Computed values

PdSi in Pnma, no. 62, Cl at a vacancy of Si near Si on Pd's site
functional: r²SCAN
distance from the Cl defect atom to the nearest Si site of the perfect lattice: 0.93 Å